[DFT (PBEsol)] SnSi6CGe6 (space group P1), neutral Si monovacancy (site 3 of 6), 28-atom cell (remark: doubtful: it relaxed to a cell whose proportions differ from the given one's by over 8%): density of states within about 0.4 eV of the Fermi level = 0.222 states/eV per atom